DFT results

- Ge4 S2 Se1 Te1 (P4mm, no. 99): HSE06 hybrid DFT calculated band gap 0.46 eV
- Bi4 Rh4 S1 Se3 (R3, no. 146), -0.8% strain applied along the [11-20] axis: HSE06 hybrid DFT calculated band gap 0.81 eV
- Al2 Ga1 N4 Sc1 (Cmmm, no. 65), under 16 GPa pressure: AM05 calculated band gap 2.04 eV
- SrCa5P3At3 (Cm), at 6 GPa: DFT (PBEsol) calculated band gap 1.17 eV
- MgAl3 (Pm-3m): DFT (PBEsol) calculated band gap 0.00 eV
- V5 Zn1 (Cmmm, no. 65): r2SCAN+SOC calculated band gap 0.00 eV
- Ca1 H6 Lu1 Na1 (P-6, no. 174), -0.5% equibiaxial strain in (0001): r2SCAN+SOC calculated band gap 3.56 eV
- Ca2IrPtN2 (Pmmm): mBEEF calculated band gap 0.00 eV